## LuCoSi (space group #62)
DFT-r2SCAN results
root-mean-square Fermi velocity: 2.62 10⁵ m/s

## Cs2AlBS4 (space group #59)
r2SCAN+rVV10 results
volume: 28 Å³ per atom

## MgRh2As (space group #225)
DFT-r2SCAN results
volume: 14 Å³ per atom

## Tc2OsC (space group #194)
DFT-r2SCAN results
formation energy: 0.0 eV per atom

## BiAsO4 (space group #88)
DFT-r2SCAN results
density-of-states mass of the electrons: 1.59 mₑ
electron mass in the lightest direction: 0.56 mₑ
electron mass in the heaviest direction: 0.70 mₑ
electrons' distance to the next band at their edge: 1.48 eV
density-of-states mass of the holes: 3.01 mₑ
hole mass in the lightest direction: 1.18 mₑ

## Cs2SnF4 (space group Fmm2)
DFT-r2SCAN results
formation energy: -2.7 eV per atom

## PbGeBr2Cl2 (space group #11)
r2SCAN+rVV10 results
remark: without LO-TO splitting
highest zone-center phonon: 222 cm⁻¹

## CaSiB (space group P-6m2)
r2SCAN, for the best-conducting or the mean polarisation results
remark: above a zero of ε1 at 1.47 eV that is too damped to count
energy of the lowest plasmon for the best-conducting or the mean polarisation: 15.75 eV

## KCu3Te3 (space group #223)
r2SCAN+rVV10 results
highest vibration at Γ, without the longitudinal shift: 229 cm⁻¹
lowest optical vibration: 37 cm⁻¹
frequency of K in step with its own copies: 50 cm⁻¹

## fluorite ThO2
DFT-r2SCAN results
electron effective mass: 2.04 electron masses

## BeWN2 (space group #160)
B3LYP results
theoretical least direct gap: 2.42 eV
density: 10.18 g/cm³

## Na2CaZrO4 (space group P1)
PBE0 results
theoretical band gap: 6.0 eV

## LaBe2Ga2 (space group #139)
DFT-PBEsol results
magnetic moment: 0.0 μB per atom

## GeBrF (space group Aem2)
r2SCAN+D4 results
density: 4.09 g/cm³

## NaPdPCl6 (space group #1)
the Bethe-Salpeter equation (on r2SCAN's bands) results
binding energy of the lowest singlet exciton by the Bethe-Salpeter equation: 2.092 eV
height of the first bright exciton above the lowest singlet: 1186 meV
separation of the lowest singlet from the first that isn't dark: 284 meV
total oscillator strength of the first bright exciton: 0.10 per nm³
best-polarised oscillator strength of the first bright exciton: 0.3 per nm³
height of the lowest singlet exciton above the lowest triplet: 516.2 meV

## NH4GeBr3 (space group #160)
the Wannier-Mott model (on r2SCAN's masses and permittivity) results
binding energy of the exciton by the Wannier-Mott model: 0.064 eV
radius of the exciton by the Wannier-Mott model: 25.0 Å